DFT results

crystal  symmetry  method  density of states within about 0.2 eV of the Fermi level [states/eV per atom]
Sc2NiIn2Sn4  #65  hybrid DFT (HSE06)  0.447